Computed values

With r2SCAN-D4//PBE0-D3(BJ), we obtain for the gas-phase reaction Si(SiH3)Cl3 → Si(SiH3)Cl2 + Cl a reaction enthalpy for bond cleavage at 298 K of 437.3 kJ mol⁻¹. With ωB97M-V//ωB97X-D3(BJ), we obtain for the breakup of the free negative ion GeH2(NH2)⁻ into GeH(NH2)⁻ and H fragments (remark: not checked against measurements) a dissociation energy (T = 0 K) of 2.94 eV. Calculations on the second intermediate in the aqueous cleavage of the Si-O bond of SiF3-OAs(OH)2 (a cluster model of arsenic-doped oxide) by HF with H3O⁺ (3 further explicit waters, etchant at 1 mol/L, its parts already together, associative path; at this point: adduct) with ωB97M-V/SMD//B3LYP-D4 yield a Wiberg bond order between the central Si and the leaving O of 0.59, an IAO partial charge of the central Si of 2.06 e and an IAO charge on the leaving O of -0.79 e. Calculations on fluorine on the oxygen site in α-quartz GeO2 [P3_121] (using elemental reference phases for the atomic chemical potentials) with HSE (remark: not checked against measurements) yield a defect formation energy at mid-gap of -0.45 eV, a most stable charge state with the Fermi level at midgap of 1 e, a formation energy in the +1 charge state with the Fermi level at the valence band maximum of -3.38 eV and a formation energy in the -1 charge state with the Fermi level at the valence band maximum of 5.28 eV. Calculations on a Zn atom (bonded to 5 O; to 4 O without the defect; 3.42 Å from the defect) at an O vacancy (charge +2; the missing O was bonded to 1 In and 2 Ga; nearest metals Ga at 2.3 Å, In at 2.3 Å, Ga at 2.8 Å, Ga at 3.2 Å and Ga at 3.2 Å) in amorphous In-Ga-Zn-O (In:Ga:Zn = 1:3:2) with r²SCAN (remark: such values missed their lab check; a learned potential made the glass) yield a ⁶⁷Zn C_Q of 17.7 MHz and an asymmetry parameter of the nuclear quadrupole interaction of 0.56. With harmonic transition-state theory on RPBE//rev-vdW-DF2, we obtain for the fragmentation of adsorbed SiH2Cl2 into adsorbed SiHCl2 and one hydrogen adatom on the Si-terminated (111) face of C54 TiSi2 precovered with chlorine at an areal density of 10.3 atoms/nm² (surface cell area 1.36 nm²) (remark: the layer has a lower arrangement that the search missed; the surface itself rearranges; counts from the reactant's rearranged layer; the top may be too high, as its layer is in a higher form than the reactant's; may include a further rebuilding of the surface) a log₁₀ of the reaction probability per gas-surface collision at 300 °C, without blocking by the layer of -26.0. With HSE06 ΔSCF on r2SCAN+rVV10 geometries, we obtain for a Sn atom (bonded to 4 F) of gaseous tin tetrafluoride (SnF4) (isolated gas-phase molecule) a core-level Sn 3d5/2 binding-energy shift (relative to Sn bonded to 4 C in gaseous SnMe4) of 5.03 eV. With scalar-relativistic r2SCAN, we obtain for an isolated neutral Mn–La atom pair (projectile: La, target: Mn at rest, energy: lab frame, scattering: classical, potential: repulsive part, state: lowest found) (remark: not checked against measurements) a nuclear contribution to the stopping cross section at 353 eV of 577 eV Å², a nuclear contribution to the stopping cross section at 1059 eV of 1140 eV Å², a nuclear contribution to the stopping cross section at 3528 eV of 2140 eV Å² and a nuclear contribution to the stopping cross section at 10585 eV of 3410 eV Å². With ωB97M-V//PBE0-D3(BJ), we obtain for the gas-phase reaction MoF3Cl2 → MoF3Cl + Cl a reaction enthalpy for bond cleavage at 298 K of 230.0 kJ mol⁻¹, a Δ_rG (298 K, 1 bar) of 188 kJ mol⁻¹, a Δ_rG (500 K, 1 bar) of 160 kJ mol⁻¹ and a Δ_rG (700 K, 1 bar) of 133 kJ mol⁻¹. Calculations on an In atom (bonded to 4 O; 3.05 Å from the defect) at an O vacancy holding one H (charge -1; as H on metal; the missing O was bonded to 3 In; nearest metals In at 2.1 Å, In at 2.1 Å, In at 3.1 Å, In at 3.6 Å and Ga at 3.7 Å) in amorphous In-Ga-Zn-O (In:Ga:Zn = 10:1:1) with r²SCAN (remark: such values missed their lab check, which had only other elements; a learned potential made the glass; it may ionize in a larger cell; metals trap two of the electrons, and in HSE06 such forms are almost never as stable as charge +1; includes a lasting rearrangement of the glass) yield a ¹¹⁵In nuclear quadrupole coupling constant (C_Q) of 263 MHz and an asymmetry parameter of the nuclear quadrupole interaction of 0.36. Calculations on the gas-phase reaction GeMe3(dmae) → GeMe3 + dmae (dmae: 2-dimethylaminoethoxo) with a collision-limit estimate on CCSD(T)//PBE0-D3(BJ) (remark: not checked against measurements) yield an upper-bound log10 k(p→∞) at 200 °C, with k in s⁻¹ of -24.4, an upper-bound log10 k(p→∞) at 300 °C, with k in s⁻¹ of -16.6 and an upper-bound log10 k(p→∞) at 400 °C, with k in s⁻¹ of -11.1. With GGA-PBEsol, we obtain for sodium- and yttrium-codoped wurtzite ZnO, with 4.17% and 4.17% of cation sites occupied, respectively (σ = 0, single SQS configuration, Zn44Na2Y2O48) (remark: the same calculation in HSE06 missed its lab check) a theoretical E_gap (counting any defect levels) of 0.86 eV. Calculations on zirconium on the silicon site in quartz (O2Si) [P3_221] (charge -1, spin 1/2, about C2 symmetry, nucleus: Si with 4 O at 1.58 to 1.63 Å, 3.21 Å from the atom with the most spin, mean of 2 alike) with HSE (remark: a lower, rearranged state exists; the isotropic part lacks core polarization) yield an eigenvalue of A(²⁹Si) closest to zero of 0.89 MHz, a median-magnitude eigenvalue of A(²⁹Si) of 1.35 MHz and a largest-magnitude principal value of the ²⁹Si hyperfine tensor of 2.12 MHz. Calculations on F bound to a monovacancy in Ag [Fm-3m] (vacancies in thermal equilibrium, F2 partial pressure of 1 bar, neglecting compound formation) with r²SCAN (remark: not checked against measurements; it has a very soft mode at the vacancy, so its vibrations are rough; beyond the dilute limit, so only a formal value) yield a log₁₀ c_eq (dissolved F atoms per host atom, T = 100 °C) of 21.7, a log₁₀ c_eq (dissolved F atoms per host atom, T = 400 °C) of 11.4 and a log₁₀ c_eq (dissolved F atoms per host atom, T = 800 °C) of 6.7. Calculations on gaseous SiMeF2⁺ (singlet, cation of: difluoro(methyl)silicon) with ωB97X-D3(BJ) yield a Si–C interatomic distance of 1.803 Å, a Si–F interatomic distance (central atom to ligand) of 1.539 Å, a carbon–silicon–fluorine angle of 123 degrees and a F–Si–F valence angle of 114 degrees. With RPBE, we obtain for B at the Rh(111)/TiN(111) coincidence interface with N-terminated TiN (Γ = 1/1.00 atoms/nm², 16:13 interface supercell, twisted by 13.9°, TiN lattice strained -0.4% and -0.4%) (remark: the same calculation in r2SCAN missed its lab check; an idealized interface, with no sites tried inside the TiN) a solute-induced change in the work of separation per solute atom in the Rice-Wang model, solute on the Rh side after fracture (negative = embrittling) of -0.09 eV. With ωB97M-V//ωB97X-D3(BJ), we obtain for gaseous AsH(vinyl) (name: hydrido(vinyl)arsenic) an E(cation, optimized) − E(cation, neutral geometry) of -0.07 eV and a change in anion energy upon geometry optimization from the neutral structure of -0.06 eV. With r²SCAN, we obtain for silicon on the scandium site in ordered Sc0.125Al0.875N [Cm] (alloy with ordered site occupancies) a number of unpaired electrons per defect of charge +1 of 0.0 and a number of unpaired electrons per defect of charge 0 of 1. Calculations on the reaction [C4H7O2]* + HfCp(NMe2)3 → NMe2* + [C4H7O2]Hf(C5H5)(NMe2)2* (HfCp(NMe2)3 = (cyclopentadienyl)tris(dimethylamido)hafnium) at a full inhibitor layer of butanoic acid (bound by nPrCOOH → C4H7O2* + ½ H2; 6.3 per nm²), less one molecule per cell, on clean Ru(0001) surface (1.57 nm² supercell, gas pressure 10 Pa) with transition-state theory on r2SCAN+rVV10 (remark: not checked against measurements; a structure isn't fully relaxed; a surface atom is drawn up, over an unknown barrier; from a constrained structure, not a true saddle; the final products' energy is unknown; with estimated vibrations) yield a log₁₀ of the net reaction rate per surface site (s⁻¹) at 150 °C, side reactions ignored of -78.5, a log₁₀ of the net reaction rate per surface site (s⁻¹) at 250 °C, side reactions ignored of -64.8 and a log₁₀ of the net reaction rate per surface site (s⁻¹) at 350 °C, side reactions ignored of -55.5. With ωB97M-V//ωB97X-D3(BJ), we obtain for the gas-phase ligand-exchange reaction In(CH3)3 + AlCl3 → In(CH3)2Cl + Al(CH3)Cl2 (remark: not checked against measurements) an enthalpy change of the reaction at 298 K of -25.5 kJ mol⁻¹, a Gibbs free energy of reaction at 100 °C and 1 bar of -28.2 kJ mol⁻¹, a Gibbs free energy of reaction at 200 °C and 1 bar of -28.9 kJ mol⁻¹, a Gibbs free energy of reaction at 300 °C and 1 bar of -29.5 kJ mol⁻¹ and a Gibbs free energy of reaction at 400 °C and 1 bar of -30.2 kJ mol⁻¹. Calculations on w-CdSe with a 180° domain wall on (11-20) (a-plane (armchair) inversion domain boundary, +3% basal-plane biaxial strain) with r2SCAN+rVV10 (remark: not checked against measurements) yield a domain wall energy per unit area of 93.1 mJ/m², a barrier to domain-wall propagation by one step, whole wall moving together of 69.6 mJ/m², an activationless field for motion of the whole domain wall at 0 K of 15 MV/cm and a change in polarization across the domain wall of 88.8 μC/cm². With rev-vdW-DF2//r2SCAN+rVV10, we obtain for bis(ethylcyclopentadienyl)ruthenium adsorbed on a full inhibitor layer of aniline (bound by aniline + OH* → C6H6N* + H2O; 4.2 per nm²) on a-HfO2 (6.7 OH/nm²) (1.19 nm² supercell) (remark: not checked against measurements; one patch of a glass that a learned potential made) a molecular adsorption energy (negative if bound) of -0.68 eV. With LAK + defect scattering theory, we obtain for interstitial O in RhSi [P213] (remark: not checked against measurements; only the initial slope, as a whole at.% may add far less) a residual resistivity per atomic percent in the dilute limit of 568 μΩ cm per at.%. Calculations on F–P bond cleavage in adsorbed PF, leaving F* and P*, on CoSi(100) with mixed Co/Si termination with RPBE//rev-vdW-DF2 (remark: not checked against measurements) yield a surface reaction energy ΔE, each adsorbate in its own cell of -0.99 eV.